Calculated properties

| Crystal | Case | Theory | Remark | Log10 of the rate constant of crossing the barrier in s⁻¹ (from the adsorbed state, 300 °C) | Log10 of the rate constant of crossing the barrier in s⁻¹ (from the adsorbed state, 400 °C) |
|---|---|---|---|---|---|
| α-cristobalite SiO2(101) with a single-silanol density of 4.9 nm⁻² | reaction O-H* + SnBr4 → O-SnBr3* + HBr (first ligand exchange), simulation box cross-sectional area: 1.63 nm2 | transition-state theory on HSE06-D3(BJ)//r²SCAN+rVV10 with a ωB97M-V cluster correction | r2SCAN+rVV10 missed its lab check on barriers; the products lie above the transition state | 3.7 | 4.9 |